DFT results

K₃Pt₂O₄ (space group Cmcm, orthorhombic) by DFT (r2SCAN) -> centroid of the K-projected phonon DOS 132 cm-1, centroid of the Pt-projected phonon DOS 144 cm-1, centroid of the O-projected phonon DOS 406 cm-1
double perovskite strontium yttrium tantalate, conduction electrons by HSE06 with spin–orbit coupling -> absolute Seebeck coefficient S(T = 600 K) at doping level N = 1e+18 cm⁻³ -628 μV K⁻¹, absolute Seebeck coefficient S(T = 600 K) at doping level N = 1e+19 cm⁻³ -432 μV K⁻¹, absolute Seebeck coefficient S(T = 600 K) at doping level N = 1e+20 cm⁻³ -256 μV K⁻¹, absolute Seebeck coefficient S(T = 600 K) at doping level N = 1e+21 cm⁻³ -130 μV K⁻¹
Ca₂BiVO₆ (space group Cmc2₁, orthorhombic) by DFT (r2SCAN) -> single-crystal elastic constant C11 139 GPa, single-crystal elastic constant C12 26.4 GPa, single-crystal elastic constant C13 52.9 GPa, single-crystal elastic constant C22 85.1 GPa, single-crystal elastic constant C23 47.9 GPa, single-crystal elastic constant C33 189 GPa
Na4TiO4 (space group P-1), electrons by r2SCAN with spin–orbit coupling -> absolute Seebeck coefficient S(T = 300 K) at doping level N = 1e+18 cm⁻³ -433 μV K⁻¹, absolute Seebeck coefficient S(T = 300 K) at doping level N = 1e+19 cm⁻³ -240 μV K⁻¹, absolute Seebeck coefficient S(T = 300 K) at doping level N = 1e+20 cm⁻³ -83 μV K⁻¹
zircon-type thulium vanadate, temperature: 300 K by DFT (r2SCAN) -> lattice thermal conductivity along the a axis within a single 100 nm grain 4.8 W m⁻¹ K⁻¹, lattice contribution to the thermal conductivity along b within one grain of size 100 nm 4.8 W m⁻¹ K⁻¹, c-axis lattice thermal conductivity of a single 100 nm grain 6.3 W m⁻¹ K⁻¹
NiPdO₃ (space group R-3, rhombohedral), temperature: 600 K by r2SCAN+U -> 3rd-order/2nd-order force ratio in percent for thermal displacements with classical statistics 18, % of heat-carrying phonon scattering from 4ph processes 7, percentage contribution of tunneling to thermal conductivity 3
alpha-quartz beryllium fluoride by DFT (r2SCAN) -> E_form -3.50 eV/atom; vs experiment: formation enthalpy = -1026.8 kJ/mol (quartz type, 298 K)
alpha-lithium amidoborane, valence-band holes by r2SCAN with spin–orbit coupling -> absolute Seebeck coefficient S(T = 900 K) at doping level N = 1e+18 cm⁻³ 821 μV K⁻¹, absolute Seebeck coefficient S(T = 900 K) at doping level N = 1e+19 cm⁻³ 622 μV K⁻¹, absolute Seebeck coefficient S(T = 900 K) at doping level N = 1e+20 cm⁻³ 424 μV K⁻¹, absolute Seebeck coefficient S(T = 900 K) at doping level N = 1e+21 cm⁻³ 228 μV K⁻¹